{"compound": "LaAg2Cd8Tl", "space_group": "R-3m, no. 166", "method": "r2SCAN meta-GGA", "volumetric mass density [g/cc]": 8.90, "ΔE vs. competing phases [meV/atom]": 55, "atomisation energy per atom [eV/atom]": 1.84, "D(E_F) [per eV per atom]": 0.34}
{"compound": "V19S36", "space_group": "P1", "method": "r2SCAN meta-GGA", "volumetric mass density [g/cc]": 3.51, "atomisation energy per atom [eV/atom]": 4.61, "D(E_F) [per eV per atom]": 0.101}
{"compound": "Na2BiNbO6", "space_group": "R3, no. 146", "method": "SCAN", "volumetric mass density [g/cc]": 5.48}
{"compound": "BaPa3N3Te", "space_group": "P4/nmm, no. 129", "system": "treated as non-magnetic", "method": "r2SCAN meta-GGA", "volumetric mass density [g/cc]": 9.08, "atomisation energy per atom [eV/atom]": 6.26, "D(E_F) [per eV per atom]": 1.075}
{"compound": "Ti6Pd16Al7", "space_group": "Fm-3m", "method": "DFT-LDA", "volumetric mass density [g/cc]": 8.56, "ΔE vs. competing phases [meV/atom]": 70, "D(E_F) [per eV per atom]": 0.59}
{"compound": "CsPt4Si4", "space_group": "I4/m, no. 87", "method": "r2SCAN meta-GGA", "volumetric mass density [g/cc]": 10.05, "ΔE vs. competing phases [meV/atom]": -25, "atomisation energy per atom [eV/atom]": 5.34, "D(E_F) [per eV per atom]": 0.13}
{"compound": "Sc2Ga4O9", "space_group": "P-3c1", "method": "r2SCAN meta-GGA", "volumetric mass density [g/cc]": 5.36, "atomisation energy per atom [eV/atom]": 5.64}
{"compound": "CuBe", "space_group": "Pm-3m", "method": "r2SCAN meta-GGA", "volumetric mass density [g/cc]": 6.32, "ΔE vs. competing phases [meV/atom]": -4, "atomisation energy per atom [eV/atom]": 3.96, "D(E_F) [per eV per atom]": 0.23}
{"compound": "La2AlRuO6", "space_group": "P21/c", "method": "r2SCAN meta-GGA", "volumetric mass density [g/cc]": 7.11, "ΔE vs. competing phases [meV/atom]": 44, "atomisation energy per atom [eV/atom]": 6.46, "D(E_F) [per eV per atom]": 0.04}
{"compound": "zinc blende Ge0.5Si0.5", "space_group": "F-43m, no. 216", "method": "r2SCAN+rVV10", "volumetric mass density [g/cc]": 3.95, "ΔE vs. competing phases [meV/atom]": 13, "atomisation energy per atom [eV/atom]": 4.43}
{"compound": "NiIrPd6", "space_group": "Fm-3m", "method": "r2SCAN meta-GGA", "volumetric mass density [g/cc]": 12.83, "atomisation energy per atom [eV/atom]": 4.47}
{"compound": "Ti13Se8S18", "space_group": "P-3m1, no. 164", "method": "r2SCAN+rVV10", "volumetric mass density [g/cc]": 3.87, "ΔE vs. competing phases [meV/atom]": 1, "atomisation energy per atom [eV/atom]": 5.06, "D(E_F) [per eV per atom]": 0.10}
{"compound": "Mg5In4Ga2O8(PO4)4", "space_group": "C2/m", "method": "r2SCAN+rVV10", "volumetric mass density [g/cc]": 4.83, "ΔE vs. competing phases [meV/atom]": 40, "atomisation energy per atom [eV/atom]": 5.27}
{"compound": "Ag2BiCu4O8", "space_group": "P2/c", "method": "r2SCAN meta-GGA", "volumetric mass density [g/cc]": 7.05, "ΔE vs. competing phases [meV/atom]": 75, "atomisation energy per atom [eV/atom]": 3.72, "D(E_F) [per eV per atom]": 0.20}
{"compound": "K2Li2SrNiAs2S2", "space_group": "Pmma, no. 51", "method": "r2SCAN meta-GGA", "volumetric mass density [g/cc]": 3.36, "ΔE vs. competing phases [meV/atom]": 69, "atomisation energy per atom [eV/atom]": 3.44}
{"compound": "Mo3OS5", "space_group": "Cmc2_1, no. 36", "method": "r2SCAN meta-GGA", "volumetric mass density [g/cc]": 4.69, "ΔE vs. competing phases [meV/atom]": 46, "atomisation energy per atom [eV/atom]": 4.95}